Calculated properties

compound, space group, case, functional, remark, result
polar orthorhombic (Pca21) Hf0.5Zr0.5O2 with Sn on 6.25% of the cation sites, -, "(111) film at -2% biaxial strain, one quasi-random Hf15Zr15Sn2O64 cell", PBEsol, not checked against measurements, unit-cell dimension a 5.200 angstrom; cell length b 4.996 angstrom; lattice constant c 5.025 angstrom
interstitially incorporated Hf in amorphous Ru50Ti50, -, "seeded in the largest open-volume sites and relaxed, site-averaged", r2SCAN, a learned potential made the glass, "Bader partial charge of hafnium at the transition state of the lowest-activation-energy hop 1.21 e; Bader volume of Hf at the saddle point of the lowest-barrier hop 15.0 Å^3; atomic magnetic moment of Hf at the saddle of the minimum-barrier hop 0 Bohr magnetons; d_min(Hf–X), X = any atom, at the lowest-energy-barrier saddle point 2.52 angstrom"
ZrO2, P21/c, "baddeleyite, a < b < c, β = 99°, uniaxial tensile stress along [001]", r2SCAN, -, d(Zr–O) of the most stretched bond at tensile strain ε = 0% 2.259 angstrom; d(Zr–O) of the most stretched bond at tensile strain ε = 1% 2.273 angstrom; d(Zr–O) of the most stretched bond at tensile strain ε = 2.5% 2.295 angstrom; d(Zr–O) of the most stretched bond at tensile strain ε = 3.8% 2.319 angstrom; d(Zr–O) of the most stretched bond at tensile strain ε = 5% 2.349 angstrom; d(Zr–O) of the most stretched bond at tensile strain ε = 6.2% 2.387 angstrom
W in place of one Ta atom 0.9 Å below the N-terminated ε-TaN(10-11) surface, -, -, RPBE on rescaled rev-vdW-DF2 geometries, the same calculation in rev-vdW-DF2 missed its lab check on pure metals, "substitution energy E_sub (W on the Ta site, elemental solid reference states) 1.44 eV; segregation energy relative to the equivalent site 3.3 Å below the surface (negative if this site is favored) 0.02 eV"
α-Ga2O3 (R-3c) with a 3.12% Zr fraction on the Ga sublattice (1.3×10²¹ cm⁻³), -, "periodic array of neutral dopants, at the undoped r2SCAN lattice, site symmetry 3", r2SCAN, not checked against measurements, mean NN distance dNN of Zr 2.081 angstrom; shortest distance from Zr to an atom in its first coordination shell 2.001 angstrom; longest bond distance from Zr to its first coordination shell 2.161 angstrom; off-site displacement of the zirconium atom 0.06 angstrom; average nearest-neighbor distance of the replaced atom in the undoped crystal 1.999 angstrom
gaseous YEt2(OH), -, name: diethyl(hydroxo)yttrium, r2SCAN-D4//ωB97X-D3(BJ), not checked against measurements, vertical IE 7.30 eV; adiabatic IP (cation undergoes rearrangement) 6.77 eV; adiabatic electron affinity including structural rearrangement of the anion 0.46 eV; VDE of the anion after isomerisation 0.79 eV
gaseous Zn(OEt), -, name: ethoxozinc, binary-encounter-Bethe (BEB) theory on Hartree-Fock orbitals with an ωB97M-V threshold, this method missed its lab check, maximum total EI cross section 9.80 Å²
"Si-H bond oxidation by H2O2 together with HF in water, with the SiH(SiH3)2-H cluster representing silicon", -, "3 extra explicit H2O, preassociated etchant at 1 mol/L, concerted oxidation", ωB97M-V/SMD//B3LYP-D4, this method missed its lab check, "Gibbs free energy of activation relative to the separated reactants at 25 °C (Si–O and H–O forming, Si–H and O–O breaking, 4 H transferred) 145.7 kJ mol⁻¹"